DFT results

r²SCAN run on Ni6Rh2Zn in C2/m finished: mean Bader basin volume (Ni) = 10.8 Å³, mean Bader basin volume (Rh) = 14.8 Å³, mean Bader basin volume (Zn) = 10.4 Å³
r²SCAN run on Sr₃TeO₄I₂ in Amm2, #38 finished: mean Bader basin volume (Sr) = 18.4 Å³, mean Bader basin volume (Te) = 19.9 Å³, mean Bader basin volume (I) = 47.8 Å³, mean Bader basin volume (O) = 15.6 Å³
r2SCAN+rVV10 run on PaHCl₆ in P1̄, #2 finished: mean Bader basin volume (Pa) = 17.8 Å³, mean Bader basin volume (H) = 2.6 Å³, mean Bader basin volume (Cl) = 31.5 Å³
r²SCAN run on TaIr₄Al₃ in P4/mmm, #123 finished: mean Bader basin volume (Ta) = 13.0 Å³, mean Bader basin volume (Ir) = 21.7 Å³, mean Bader basin volume (Al) = 4.1 Å³
r²SCAN run on alpha-MoB2 in P6/mmm finished: mean Bader basin volume (Mo) = 11.7 Å³, mean Bader basin volume (B) = 7.3 Å³
r²SCAN run on Ba₃NiZn₃ in C2/m, #12 finished: mean Bader basin volume (Ba) = 32.4 Å³, mean Bader basin volume (Ni) = 22.1 Å³, mean Bader basin volume (Zn) = 30.2 Å³
r²SCAN run on Sr₇Y₆F₃₁ in R3, #146 finished: mean Bader basin volume (Sr) = 15.8 Å³, mean Bader basin volume (Y) = 12.5 Å³, mean Bader basin volume (F) = 13.0 Å³
r²SCAN run on ordered Hf₀.₅Zr₂.₅Al in Pbam, #55 finished: mean Bader basin volume (Hf) = 21.1 Å³, mean Bader basin volume (Zr) = 19.5 Å³, mean Bader basin volume (Al) = 23.9 Å³
r2SCAN+U run on RbNiPdF₆ in C2, #5 finished: mean Bader basin volume (Rb) = 26.8 Å³, mean Bader basin volume (Ni) = 9.0 Å³, mean Bader basin volume (Pd) = 12.6 Å³, mean Bader basin volume (F) = 15.3 Å³
r2SCAN+rVV10 run on Y₄RhTeSe₂ in P2/m, #10 finished: mean Bader basin volume (Y) = 16.2 Å³, mean Bader basin volume (Rh) = 33.9 Å³, mean Bader basin volume (Te) = 37.8 Å³, mean Bader basin volume (Se) = 33.1 Å³
r2SCAN+rVV10 run on C₁₂H₁₄N₂O₆S in C2/c, #15 finished: mean Bader basin volume (C) = 8.8 Å³, mean Bader basin volume (H) = 6.2 Å³, mean Bader basin volume (O) = 15.8 Å³, mean Bader basin volume (N) = 11.3 Å³, mean Bader basin volume (S) = 4.5 Å³
r²SCAN run on erbium metal in P6₃/mmc, #194 finished: mean Bader basin volume (Er) = 31.0 Å³